When the 99Ru Mössbauer spectrum of tetragonal ruthenium sesquisilicide is calculated with r2SCAN, the mean isomer shift against Ru metal is -0.35 mm/s.
When the 99Ru Mössbauer spectrum of rhombohedral GeRu₃Sc₄ (space group R3̄m, #166) is calculated with r2SCAN, the mean isomer shift against Ru metal is -0.10 mm/s.
We ran r2SCAN on the 99Ru Mössbauer spectrum of orthorhombic Ru₅Sc₆Si (space group Cmmm, #65) and found that its mean isomer shift against Ru metal is -0.09 mm/s.
We ran r2SCAN on the 99Ru Mössbauer spectrum of tetragonal Ru₂Ti₃ (space group P4/mmm, #123) and found that its mean isomer shift against Ru metal is 0.04 mm/s.
We ran r2SCAN on the 99Ru Mössbauer spectrum of MgNb2Ru5B2 (space group P4/mbm) and found that its mean isomer shift against Ru metal is -0.18 mm/s.
We ran r2SCAN on the 99Ru Mössbauer spectrum of LaRu2 (space group P63/mmc) and found that its mean isomer shift against Ru metal is 0.09 mm/s.
When the 99Ru Mössbauer spectrum of monoclinic In₁₄Ru₅Y₁₆ (space group P2/m, #10) is calculated with r2SCAN, the mean isomer shift against Ru metal is -0.12 mm/s.
When the 99Ru Mössbauer spectrum of tetragonal CrNb₄Ru₃ (space group P4/mmm, #123) is calculated with r2SCAN, the mean isomer shift against Ru metal is 0.03 mm/s.
We ran r2SCAN on the 99Ru Mössbauer spectrum of tetragonal Mg₂P₂Ru₅Si (space group P4/mbm, #127) and found that its mean isomer shift against Ru metal is -0.50 mm/s.
We ran r2SCAN on the 99Ru Mössbauer spectrum of triclinic NaO₁₄P₄Ru₂ (space group P1̄, #2) and found that its mean isomer shift against Ru metal is -0.50 mm/s.
When the 99Ru Mössbauer spectrum of Zr3TaRu4 (space group R-3m) is calculated with r2SCAN, the mean isomer shift against Ru metal is -0.05 mm/s.
We ran r2SCAN on the 99Ru Mössbauer spectrum of monoclinic NbRu₃Ta₆ (space group P2₁/m, #11) and found that its mean isomer shift against Ru metal is -0.03 mm/s.
When the 99Ru Mössbauer spectrum of Y2MgRu5B2 (space group P4/mbm) is calculated with r2SCAN, the mean isomer shift against Ru metal is -0.26 mm/s.
We ran r2SCAN on the 99Ru Mössbauer spectrum of Lu4Ru7Ge6 (space group Im-3m) and found that its mean isomer shift against Ru metal is -0.32 mm/s.
When the 99Ru Mössbauer spectrum of tetragonal Ru₃Si₂V (space group P4/mmm, #123) is calculated with r2SCAN, the mean isomer shift against Ru metal is -0.29 mm/s.
We ran r2SCAN on the 99Ru Mössbauer spectrum of Zr5Ru6Zn (space group Immm) and found that its mean isomer shift against Ru metal is -0.16 mm/s.